Simulation summary

| Crystal | Symmetry | System | Functional | Remark | Result |
|---|---|---|---|---|---|
| Pb4SnSSe4 | I4/m | (110) surface, 13.5 Å film | HSE | - | average nearest-neighbor distance ⟨dNN⟩ 2.829 Å; extent of the slab's atomic coordinates along the surface normal 12.01 Å; minimum nearest-neighbour distance 2.750 Å |
| NaAcTe2 | - | slab cut parallel to the (11-20) plane, about 9 Å thick ({110} on the underlying cubic axes), with Sb for the outermost Ac | HSE | - | electron affinity χ 3.78 eV |
| CsRbNiCl5 | Imm2, no. 44 | - | GGA-PBEsol | - | longitudinal wave speed cL in a polycrystal 2.600 km s⁻¹; speed of sound (shear waves, polycrystal) 1.423 km s⁻¹; elastic Debye temperature θD 152.2 K; harmonic average of the effective mass of holes over crystal directions 1.801 m₀ |
| Ga6PAs2Sb3 | P1, no. 1 | - | r²SCAN | - | lattice parameter along the a axis 4.154 Å; b-axis length 7.192 Å; unit cell dimension c 10.98 Å |
| Ni3ZnAl2 | P4/mmm | (110) surface, 6.1 Å film | HSE | doubtful: it includes the strain energy of another functional's geometry | E_surf 1.65 J m⁻² |
| Sc2In2S | R-3m | - | LDA | doubtful: it includes the strain energy of another functional's geometry | E_f -1.06 eV atom⁻¹ |
| ordered HfS0.2Se1.8 | Cm, no. 8 | 2D sheet, 1 layer | HSE06+D3(BJ) | - | ionization energy 6.19 eV |
| Mn2GeI6 | - | neutral Mn vacancy in a sheet, 36-atom cell | HSE | not the ground state | theoretical widest DOS gap near the Fermi level EF 3.182 eV; theoretical energy of the lowest unoccupied state relative to the highest occupied state 0.088 eV; total spin magnetic moment of the cell 33 μB; maximum site-projected spin moment 4.690 μB |